formula	space group	case	theory	remark	substitution energy [eV]
AlAs2In5P4	Cm	Pb_In defect (site 5 of 5), 1 in 15	SevenNet-0 (machine-learned potential)	-	0.8
LiOsO3 (lithium osmate)	R-3c	Re_Os defect, 1 in 8	DFT-PBE	doubtful	-2.1
Al2Ti	I4_1/amd	Nb_Ti defect, 1 in 8	PET-MAD-S 1.6 (machine-learned potential)	-	0.2
Na6O2BrCl	Fm-3m	Se substituting for Br, 1 in 4	PET-OMat-S (machine-learned potential)	-	1.3
rock-salt rubidium hydride	Fm-3m	Na_Rb defect, 1 in 27	MACE-MPA-0 (machine-learned potential)	-	0.4
rock-salt tin antimonide	Fm-3m	Bi_Sn defect, 1 in 16	PET-OMAD-S (machine-learned potential)	-	0.2
MgPb2	P-6m2	Sb_Pb defect (next to 6 Mg and 6 Pb), 1 in 16	PET-OMAD-S (machine-learned potential)	-	-0.1
Ag2GaLi	Fm-3m	Hg_Ga defect, 1 in 8	DFT (LDA)	doubtful: it includes the strain energy of another functional's geometry	0.4
W4SeTe7	Pm	Fe substituting for W (site 1 of 4), 1 in 8	rev-vdW-DF2	-	1.2
cubic aluminium phosphide	-	S_P defect, 1 in 27	PBE+D3(BJ)	doubtful: it includes the strain energy of another functional's geometry	-0.1
ordered In0.75Ga0.25Se	P3m1	P_Se defect (site 1 of 4), 1 in 16	PET-OMat-S+D3(BJ) (machine-learned potential)	-	1.5
TiSSe	P3m1	Bi substituting for Se (site 3 of 3), 1 in 12	PBE+D3(BJ)	-	1.5